{"compound": "Al₄SbP₃", "space_group": "Amm2", "method": "r²SCAN+rVV10", "heat of formation [eV/atom]": -0.54}
{"compound": "Cs₈K₈Pb₁₅AuCl₄₈", "space_group": "P1", "method": "r²SCAN+rVV10", "heat of formation [eV/atom]": -1.75}
{"compound": "Sr3Sn2O7", "space_group": "I4/mmm", "method": "r2SCAN", "heat of formation [eV/atom]": -2.56}
{"compound": "LaNb₂Ge₂", "space_group": "I4/mmm", "method": "r2SCAN", "heat of formation [eV/atom]": -0.68}
{"compound": "Pd2Ag2Al", "space_group": "I4/mmm", "method": "r2SCAN", "heat of formation [eV/atom]": -0.50}
{"compound": "Ba3Zn3Ga2", "space_group": "Cmcm", "method": "r2SCAN", "heat of formation [eV/atom]": -0.33}
{"compound": "TaNb₆Al", "space_group": "Pm3̄", "method": "r2SCAN", "heat of formation [eV/atom]": -0.14}
{"compound": "TlIn26P27", "space_group": "F-43m", "method": "r²SCAN+rVV10", "heat of formation [eV/atom]": -0.33}
{"compound": "delafossite CuScO₂", "space_group": "R3̄m", "method": "r2SCAN", "heat of formation [eV/atom]": -2.59}
{"compound": "Mg₆GeO₈", "space_group": "Fm3̄m", "method": "r²SCAN+rVV10", "heat of formation [eV/atom]": -2.83}
{"compound": "Na2Pb3I8", "space_group": "C2/m", "method": "r²SCAN+rVV10", "heat of formation [eV/atom]": -0.93}
{"compound": "Hf₃TlN", "space_group": "Pm3̄m", "method": "r2SCAN", "heat of formation [eV/atom]": -0.65}
{"compound": "AgZn₃InS₅", "space_group": "P1", "method": "r²SCAN+rVV10", "heat of formation [eV/atom]": -0.79}
{"compound": "Hf₂Ag", "space_group": "I4/mmm", "method": "r2SCAN", "heat of formation [eV/atom]": -0.11}
{"compound": "AuSb₄Te₇", "space_group": "P3̄m1", "method": "r²SCAN+rVV10", "heat of formation [eV/atom]": -0.10}
{"compound": "LiMgAg3", "space_group": "P21/m", "method": "r2SCAN", "heat of formation [eV/atom]": -0.16}
{"compound": "LuMoO₄", "space_group": "P2/c", "system": "no spin", "method": "r2SCAN", "heat of formation [eV/atom]": -2.84}
{"compound": "La4Ir", "space_group": "I41/amd", "method": "PBEsol", "heat of formation [eV/atom]": -0.31}
{"compound": "Mo₂O₃", "space_group": "R3̄c", "method": "r²SCAN+U", "heat of formation [eV/atom]": -1.93}
{"compound": "Sr₄CoO₆", "space_group": "R3̄c", "method": "r²SCAN+rVV10", "heat of formation [eV/atom]": -2.57}
{"compound": "CaPd2Ga", "space_group": "P63/mmc", "system": "no spin", "method": "r2SCAN", "heat of formation [eV/atom]": -0.76}
{"compound": "RbFeBP2O8(OH)", "space_group": "P21/c", "method": "r²SCAN+U", "heat of formation [eV/atom]": -2.33}
{"compound": "Mg₂Pd₂₁P₆", "space_group": "Fm3̄m", "method": "r2SCAN", "heat of formation [eV/atom]": -0.56}
{"compound": "Pd₄AlSi", "space_group": "Pmc2₁", "method": "r2SCAN", "heat of formation [eV/atom]": -0.76}